First-principles data

CoNi14Cu in Amm2 was studied in r2SCAN, where its volume per atom equals 10.6 Å^3/atom.
Fr2KCdF6 in Fm-3m was studied in r2SCAN, where its volume per atom equals 20.6 Å^3/atom.
Within r2SCAN, CuCa2LiH6 in Fm-3m is found to have a volume per atom of 9.4 Å^3/atom.
Within r2SCAN, Pd6Pt2Al in C2/m is found to have a volume per atom of 14.8 Å^3/atom.
MnBi6Se10 in R-3m was studied in r2SCAN+rVV10, where its volume per atom equals 27.9 Å^3/atom.
Within r2SCAN, GdFeCoSi2 in I-4m2 is found to have a volume per atom of 14.9 Å^3/atom.
Ba3CuSb2O9 in C2/m was studied in r2SCAN, where its volume per atom equals 13.7 Å^3/atom.
Within r2SCAN+rVV10, CsLiCd2Cl6 in C2/c is found to have a volume per atom of 32.5 Å^3/atom.